DFT results

Pd substituting for one Al atom at a depth of 4.2 Å in Al/Ni-terminated NiAl(110) was studied in BEEF-vdW on rescaled rev-vdW-DF2 geometries (remark: the same calculation in rev-vdW-DF2 missed its lab check on pure metals), where its reaction energy ΔE for host + Pd(s) → Pd-substituted host + Al(s) equals 0.87 eV.

Within HSE06-D3(BJ)//r2SCAN+rVV10 with a CCSD(T) cluster correction, the reaction H2S → SH* + H* (dissociative adsorption) on clean, OH-free siloxane surface of α-quartz SiO₂(0001) (cell area 1.44 nm²) (remark: not checked against measurements) is found to have a reactant adsorption energy (negative if bound) of -0.21 eV.

Within r2SCAN+rVV10, the reaction Si-H + HF → Si-F + H2 of one molecule with one Si-H bond in hydrogenated silicon-rich silicon nitride (SRN, a-SiN:H, H atomic fraction 13%) represented by Si₅₂N₅₆H₁₆ (one representative scissile bond of 1.47 Å, first coordination shells: 1 H and 3 N around the attacked Si, 1 Si around the leaving H) (remark: the glass is a bond-switching model) is found to have a zero-point contribution to the precursor-state energy (referenced to the gas-phase molecule and pristine glass) of 0.07 eV, a ΔE_ZPE at the TS (vs. free gas + empty glass) of -0.03 eV and a ZPE of products minus ZPE of reactants (free gas and empty glass as reactants, by-product removed to the gas phase) of -0.14 eV.

An In atom (bonded to 6 O at 2.08 to 2.34 Å) in amorphous InGaZnO_x (In/Ga/Zn molar ratio 2/1/2) (pristine, quenched model 2) was studied in r2SCAN with semicore states (remark: such values missed their lab check, which had only other elements; a learned potential made the glass), where its ¹¹⁵In quadrupolar coupling constant C_Q equals 228 MHz.

an isolated neutral Li–Pb atom pair (lowest-lying state found, unrestricted orbitals) was studied in scalar-relativistic r2SCAN, where its expectation value of S² at a separation of 0.9 Å equals 0.75, its expectation value of S² at a separation of 1 Å equals 0.75, its expectation value of S² at a separation of 1.1 Å equals 0.75, its expectation value of S² at a separation of 1.2 Å equals 0.75, its expectation value of S² at a separation of 1.3 Å equals 0.75 and its expectation value of S² at a separation of 1.4 Å equals 0.75.

the elementary step CH₃C(CH₂)C(CH₂)(CH₃)O* + O* → CH₃C(CH₂)(O)C(CH₂)CH₂* + OH* on Ru(101̄1) was studied in harmonic transition-state theory on optB88-vdW//rev-vdW-DF2 (remark: the same calculation in rev-vdW-DF2 missed its lab check on barriers), where its log10 of the forward rate coefficient in s⁻¹ per surface site at 200 °C, for unit coverages of the reactants equals -1.3, its log10 of the forward rate coefficient in s⁻¹ per surface site at 300 °C, for unit coverages of the reactants equals 1.2, its log10 of the forward rate coefficient in s⁻¹ per surface site at 400 °C, for unit coverages of the reactants equals 3.0 and its common logarithm of the rate constant of the back reaction in s⁻¹ per site, at 300 °C and unit coverages equals 2.5.

Pca2₁ Hf₀.₅Zr₀.₅O₂ with 6.25% Sn on the cation sites (zero stress, single Hf₁₅Zr₁₅Sn₂O₆₄ SQS cell, homogeneous polarization switching with polar and spacer layers interchanged) was studied in r2SCAN+rVV10, where its average anion displacement relative to the cations equals 0.559 Å and its effective charge of an anion over its travel equals -1.95 e.

Pca21-phase ZrO₂ in which Ce fills adjacent cation planes normal to a in turn, on 12.5% of the cation sites (polarization flipped uniformly in a stress-free Zr₂₈Ce₄O₆₄ cell, Pbcm route with oxygen moving to the other side of the cation planes) was studied in r2SCAN+rVV10, where its volume per cation site (TS) equals 33.99 Å^3 and its calculated bandgap energy (at the transition state) equals 2.27 eV.

the niobium nitride NbN (Fm3̄m, cubic) (tensile axis ∥ [111], all other σij = 0) was studied in r2SCAN meta-GGA (remark: in r2SCAN the structure is unstable, or nearly so, even before it's strained), where its σ_true at 15% tensile strain equals 25.5 GPa, its σ_true at 17.5% tensile strain equals 32.6 GPa, its σ_true at 20% tensile strain equals 40.5 GPa, its σ_true at 22.5% tensile strain equals 48.8 GPa, its σ_true at 25% tensile strain equals 57.1 GPa and its σ_true at 27.5% tensile strain equals 64.8 GPa.

the aqueous [MoO₂F₄]³⁻ ion (octahedral coordination, spin doublet) was studied in B3LYP-D4/C-PCM with 12 explicit outer waters, where its average molybdenum–fluorine bond length equals 2.076 Å, its average Mo–O(oxo) bond length equals 1.772 Å, its number of hydrogen bonds donated to outer-sphere water molecules equals 0.00 and its number of solute–outer water hydrogen bonds with the solute as acceptor equals 11.

The 11 O atoms (those within 4 Å of the defect) at interstitial H (charge -1; as H on metal; nearest metals In at 1.8 Å, In at 2.1 Å, Zn at 2.9 Å, In at 3.4 Å and In at 3.5 Å) in underdense amorphous InGaZnO₄ of density 5.53 g/cm³ was studied in r2SCAN meta-GGA (remark: not checked against measurements; a learned potential made the glass; usually not the lowest form at this charge; without the cell's charged background, about 0.2 eV higher per unit of positive charge), where its initial-state contribution to the mean oxygen 1s binding-energy shift from the same atoms in the absence of the defect equals -0.17 eV.

Within RPBE//r2SCAN+rVV10, the reaction Ga(CH3)* + F* + Al(CH3)3(g) → Ga(CH3)2* + AlF(CH3)2(g) at a top Ga atom (originally bonded to 5 F) on GaF₃(011̄2), fivefold site (2.01 nm² supercell) (remark: not checked against measurements; a state may be metastable) is found to have a ligand uptake energy (negative = exothermic) of -0.74 eV.